At the r2SCAN meta-GGA level, MoGe2 in P4/nmm shows a calculated band gap of 0.00 eV. In the lab, MoGe2 (phase not stated) shows a band gap of 0 eV (metallic, no gap). According to DD-r2SCANH with spin-orbit coupling, KYZnTe3 in Cmcm has a calculated band gap of 2.27 eV.